DFT results

[vdW-DF-cx] MoHf2S6 (space group R-3): near-Fermi-level density of states (DOS, window half-width ≈ 0.2 eV) = 0.539 states/eV per atom, spin polarization ratio near the Fermi energy = 28.89 %, largest atomic spin magnetic moment = 0.906 μ_B
[optB88-vdW] Lu3C2 (space group P-3m1): near-Fermi-level density of states (DOS, window half-width ≈ 0.2 eV) = 0.574 states/eV per atom
[GGA-PBEsol] PdGa2 (space group I4/mcm, no. 140): near-Fermi-level density of states (DOS, window half-width ≈ 0.2 eV) = 0.398 states/eV per atom
[WC] Hf4AgSnN2 (space group P-6m2): near-Fermi-level density of states (DOS, window half-width ≈ 0.2 eV) = 0.401 states/eV per atom
[LAK] L12 TaAl3: near-Fermi-level density of states (DOS, window half-width ≈ 0.2 eV) = 0.493 states/eV per atom, mean carrier speed at the Fermi energy = 6.473 10⁵ m/s
[LDA] Ti2AlN MAX phase, -0.5% equibiaxial strain in (0001): near-Fermi-level density of states (DOS, window half-width ≈ 0.2 eV) = 0.465 states/eV per atom
[r²SCAN] Ti2PdAg (space group Fm-3m, no. 225), lattice fixed to that of Sc2PdAg: near-Fermi-level density of states (DOS, window half-width ≈ 0.2 eV) = 0.930 states/eV per atom, mean carrier speed at the Fermi energy = 3.337 10⁵ m/s, spin polarization ratio near the Fermi energy = 23.78 %, largest atomic spin magnetic moment = 1.097 μ_B
[HSE] MnCo (space group Pm-3m, no. 221): near-Fermi-level density of states (DOS, window half-width ≈ 0.2 eV) = 0.824 states/eV per atom, spin polarization ratio near the Fermi energy = -70.59 %, largest atomic spin magnetic moment = 4.017 μ_B